- AgAu₃In₈ [P422, tetragonal]: LDA mixing energy relative to AgIn₂ and AuIn₂ in the I4/mcm structure -4.156 meV per atom